DFT results

r²SCAN gives a sheet of HfSSe (+1.6% uniaxial strain along a shortest lattice vector) (remark: doubtful) an electron affinity (EA) of 4.90 eV.

MACE-MPA-0+D3(BJ) (machine-learned potential) predicts that ordered SnS1.25Se0.75 [#156] (-3% biaxial strain in the (0001) plane) has a ΔE vs. the undeformed cell of 21.97 meV per atom and an avg. in-plane stress (+ = tension) of -5.256 GPa.

SevenNet-0 (machine-learned potential) gives As3CNb4 [#47] a ΔH_f of -0.48 eV per atom.

MACE-MPA-0 (machine-learned potential) predicts that PbBaZr2O6 [P4/mmm] has a ΔH_f of -2.97 eV per atom.

PBE gives AlBiGaP [#25] (remark: doubtful) a ν (Hill average) of 0.264.

HSE06@PBE predicts that ordered Mg0.5Zn0.5F2 [#65] (+1.5% shear strain between [010] and [001]) has a theoretical band-gap energy of 7.31 eV.

PBEsol predicts that HfSi2O6 [C222] (at 2 GPa) has a unit-cell parameter a of 5.155 Å, a cell length b of 9.747 Å, a lattice parameter c of 5.955 Å, a mass per unit volume of 3.670 g/cc and an average nearest-neighbor distance ⟨d_NN⟩ of 1.649 Å.

PBE+D3(BJ) gives MgO2Sn [#74] (at 8 GPa) an atomic volume of 14.1 Å^3/atom.

PET-OMat-S (machine-learned potential) predicts that PdPtSi2 [#26] (+3% biaxial strain in the (001) plane) has a ΔE vs. the undeformed cell of 16.37 meV per atom and an avg. in-plane stress (+ = tension) of 5.434 GPa.

PBEsol predicts that NbP3Ta2 [#174] has a ΔH_f of -0.42 eV per atom.

HSE06@PBE predicts that WMoS3Se [P3m1] has a theoretical band-gap energy of 1.26 eV.

PBEsol predicts that sulvanite-type Cu3Te4V (remark: without LO-TO splitting) has a highest optical phonon frequency at Γ of 288 1/cm.